According to r²SCAN, the (010) surface of Ir2S3 (space group Pbcn) (9.0 Å film) (remark: doubtful: the gap is so narrow that the bands may be crossed or inverted) has a calculated min. direct gap of 0.248 eV.
According to PBEsol, the (101) surface of Y5RuIr4 (space group P4/mmm) (film 13.3 angstroms in thickness) has a specific surface energy of 2.1 J/m².